Formula	Space group	System	Method	Remark	Result	lab value
SiO$_{2}$ on (111) silicon	-	Si atom (bonded to 1 H at 1.53 Å, 1 O at 1.72 Å and 3 Si at 2.33 to 2.50 Å; bonded to the added H; 0.4 Å into the Si from the interface) at interstitial H (charge -1; 0.5 Å into the amorphous SiO2 from the interface) in a stack	r²SCAN ΔSCF on HSE06 geometries	atoms' shifts narrowly missed their lab check; one small model of the interface; the frozen core made Si's shifts 12% too large in test molecules	Si 2p XPS chemical shift from the mean binding energy inside the defect-free silicon 0.04 eV	-
beta-Si3N4	P63/m	Au on Si's site, net spin 2 μB at charge +1 and 1 μB at charge 0	HISS	the spin is unsure; this method missed its lab check	(+/0) level relative to the valence band maximum 0.67 eV; (+/0) level's depth below the conduction band minimum 5.95 eV	-
amorphous InGaZnO4 (cooled at 3 K/ps)	-	O atom (neighbours Ga at 1.83 Å (which has 4 O), Zn at 1.92 Å (4 O), Zn at 1.93 Å (4 O)), defect-free, quenched sample 1	DFT-r2SCAN	not checked against measurements; a learned potential made the glass	initial-state O 1s core-level shift (CLS) from the mean O binding energy in the defect-free film -0.27 eV	-
CH$_{3}$O* dissociation to HCHO* + H* on the NiAl(110) surface exposing both Al and Ni	-	-	harmonic transition-state theory on RPBE//rev-vdW-DF2	-	log10 k$_{fwd}$ (s⁻¹) at 200 °C -1.1; log10 k$_{fwd}$ (s⁻¹) at 300 °C 1.2; log10 k$_{fwd}$ (s⁻¹) at 400 °C 2.8; log10(k$_{rev}$/s⁻¹) at 300 °C, per site at unit coverages 7.8	-
LaPtGe	I4$_{1}$md	r2SCAN structure	DFT-r2SCAN	-	ρλ along the a axis at constant λ 19.9 ×10⁻¹⁶ Ω m²; product of bulk resistivity and electron mean free path for current along c, with constant mean free path 28.9 ×10⁻¹⁶ Ω m²; constant-mean-free-path ρλ (harmonic mean over the three principal axes) 22.2 ×10⁻¹⁶ Ω m²	-
interstitial O at the coincidence interface of tetragonal MoSi2(110) with two sheets of graphene	-	most stable site, one solute atom per 0.71 nm², matched at 4:13 surface cells, rotated by 13.9°, graphene strained by 2.1% and 1.8%	r²SCAN+rVV10	an idealized interface, with no sites tried inside the graphene	closest O-Si separation at the solute atom 1.77 angstrom; closest O-Mo separation at the solute atom 2.29 angstrom; Bader charge of the oxygen solute -1.61 e; V$_{Vor}$(O solute) 12.9 Å3	-
VSi$_{2}$	P6$_{2}$22	(10$\bar{1}$1) facet, outer planes as cut: VSi/Si/Si2/Si at depths of 0.0/0.5/1.1/1.7 Å	rev-vdW-DF2	not checked against measurements	WF 4.41 eV	VSi2 (P6222): work function 3.2 eV (298 K)
gas-phase ion-pair formation e⁻ + InMe(NEt2) → InMe⁻ + NEt2⁺ (rearranged) + e⁻	-	-	B2GP-PLYP-D3(BJ)//ωB97X-D3(BJ)	not checked against measurements	thermodynamic threshold energy at 0 K 6.03 eV	-